Simulation summary

a Ge dangling bond (backed by two Si and one Ge) with N in place of the Ge near the interface of SiO2 on relaxed Si0.25Ge0.75(001) (Si0.25Ge0.75 side of interface 1, d = 0.9 Å) was studied in TASK (remark: one site in one model; shallow levels aren't counted), where its q(E_F = E_VBM), Si0.25Ge0.75 equals 0.00 e and its most stable defect charge when the Fermi energy is at the bottom of the Si0.25Ge0.75 conduction band equals -2 e.